compound, system, theory, remark, result
Σ3 (110)/(114) [11̄0] asymmetric tilt GB in bcc W, -, RPBE, the same calculation in r2SCAN missed its lab check, grain boundary energy 1.896 J/m²
Σ5 (310)[001] symmetric tilt grain boundary in rock-salt TiC, -, RPBE, not checked against measurements, grain boundary energy 2.312 J/m²
(113) twinning boundary of C54 TiSi₂, with a the shortest axis and c the longest, DFT (r2SCAN), not checked against measurements, grain boundary energy 1.369 J/m²; excess volume per area 0.21 Å
asymmetric 65° (1̄ 1 8̄)/(7 1 2) GB in C11b-MoSi₂, -, DFT (r2SCAN), not checked against measurements, grain boundary energy 2.24 J/m²
Σ49 (9-14)[11-2] symmetric tilt grain boundary in fcc Cu, -, DFT (PBEsol), the same calculation in r2SCAN missed its lab check, grain boundary energy 1.084 J/m²
Σ33 (441)[1-10] symmetric tilt grain boundary in rock-salt TiN, -, RPBE, not checked against measurements, grain boundary energy 1.996 J/m²
Σ19 (331)[1-10] symmetric tilt grain boundary in diamond-cubic Ge, -, DFT (r2SCAN), not checked against measurements, grain boundary energy 0.274 J/m²; excess volume per area 0.04 Å
Σ11 (113)[1-10] symmetric tilt grain boundary in fluorite NiSi2, -, DFT (r2SCAN), not checked against measurements, grain boundary energy 0.734 J/m²; excess volume per area 0.31 Å
Σ3 (111)[1-10] symmetric tilt grain boundary in CsCl-type RhAl, -, DFT (r2SCAN), not checked against measurements, grain boundary energy 1.666 J/m²; excess volume per area 0.40 Å
Σ51 (1 1 10)[1-10] symmetric tilt grain boundary in bcc Nb, -, RPBE, the same calculation in r2SCAN missed its lab check, grain boundary energy 0.799 J/m²
(314̄2) twin boundary in hexagonal close-packed rhenium, -, DFT (r2SCAN), this method missed its lab check, grain boundary energy 1.71 J/m²; excess volume per area 0.25 Å
the Σ5 (310)[001] symmetric tilt grain boundary in diamond-cubic Si, -, hybrid DFT (HSE06), not checked against measurements, grain boundary energy 0.402 J/m²